compound, symmetry, system, functional, remark, result, lab value
(11-20)-oriented alpha-silver gallium oxide surface, -, 9.0 Å thick, PBEsol, -, surface formation energy 1.03 J m⁻², -
hexagonal FeGe, P6/mmm, "(10-10) surface, 5.7 Å film", PBE, -, electronic DOS in a window of about ±0.2 eV centered on the Fermi energy 0.631 states/eV per atom; spin polarisation near the Fermi level -42.88 %; highest spin magnetic moment among all atomic sites 2.140 μ_B, -
indium(III) phosphide (InP), -, "slab model of the (110) surface, approx. thickness 8 Å, Sb instead of the outermost P", PBE+D4, -, electron affinity 3.71 eV, -
rutile CrO2, P42/mnm, "(100) surface, 8.9 Å film", vdW-DF-cx, -, calculated band gap 0.00 eV, -
hafnium ditelluride (HfTe2), #164, "2D form, 3 layers thick", LDA, -, WF 5.02 eV, -
(10-10)-oriented hexagonal cadmium telluride surface, -, 11.9 Å thick, PBE0@PBE, -, VBM depth below vacuum 6.11 eV, CdTe (phase not stated): ionisation energy = 5.78 eV (photothreshold)
Sr2H2ClBr, P4mm, "neutral H vacancy, 24-atom cell", PBE0@PBE, -, calculated largest energy gap near the Fermi level 3.339 eV; calculated HOMO-LUMO energy gap ΔEHL 2.220 eV; cell spin magnetic moment 1 μ_B; highest spin magnetic moment among all atomic sites 0.041 μ_B, -
Mn3Au3Sn2 intermetallic, #38, -, PBE, -, formation energy from the elements 0.12 eV/atom, -
BiI6Sb, -, 2D form, PBE0@PBE, -, VBM depth below vacuum 7.14 eV, -
WMo2 intermetallic, #69, "(001) surface, 20.0 Å thick", optB86b-vdW, -, WF 4.72 eV, -
alpha-quartz GeO2, P3121, "(0001) surface, 5.8 Å film", PBE, -, VBM depth below vacuum 8.16 eV, -
ZrTiO4, I41/a, -, PBEsol, -, volumetric mass density 5.288 g cm⁻³; average nearest-neighbour interatomic distance 1.895 Å; unit cell dimension a 4.950 Å; c-axis length 10.41 Å; Ti–neighbour distance averaged over the 4 closest atoms 1.846 Å, "ZrTiO4 (orthorhombic, Pbcn): density = 5.15 g/cm³ (theoretical density from unit cell)"
strontium manganese oxide (Sr2MnO4), #139, -, r2SCAN, not the ground state, magnetic moment 0.43 μB per atom, -
Al2AsInP2, #156, -, PBEsol+D3, doubtful: it includes the strain energy of another functional's geometry, formation energy from the elements -0.40 eV/atom, -
beta-Ge3N4, P63/m, "neutral N vacancy (site 2 of 2), 28-atom cell", LDA, doubtful, cell spin magnetic moment 0.404 μ_B; highest spin magnetic moment among all atomic sites 0.047 μ_B, -
strontium copper oxide (SrCu2O3), #65, "(100) surface, 4.0 Å thick", PBE, doubtful: the gap is so narrow that the bands may be crossed or inverted, calculated band gap 0.02 eV, -
O6PbSrTiZr, #82, -, PBE, doubtful, effective mass of electrons 0.84 m0, -
Ge2N8SiSnZn4, #1, -, PBE, -, formation energy from the elements -0.37 eV/atom, -
ilmenite-type zinc metagermanate, #148, "neutral vacant Zn site (Va(Zn)), calculated in a cell of 40 atoms", PBEsol, -, cell spin magnetic moment 2 μ_B; highest spin magnetic moment among all atomic sites 0.131 μ_B, -
Cs2CdCl3F, I4mm, -, PBE+D3(BJ), -, effective mass of electrons 0.53 m0, -
Bi2SSb2SeTe4, #8, -, MACE-MPA-0+D3(BJ) (machine-learned potential), -, lowest optical-branch frequency at the BZ center (negative for an imaginary mode) 39.81 cm⁻¹, -
B-type scandium(III) oxide, -, "F-on-O substitution (F(O)) (site 2 of 5), 1/18 substitution", PBE, -, energy of substitution 0.64 eV, -
yttrium manganese silicide (YMnSi), #129, "(100) surface, 9.7 Å thick", SevenNet-l3i5 (machine-learned potential), -, surface formation energy 1.64 J m⁻², -
cubic barium tin oxide, -, "Rb-on-Ba substitution (Rb(Ba)), 1/7 substitution", PBEsol, -, energy of substitution 4.51 eV, -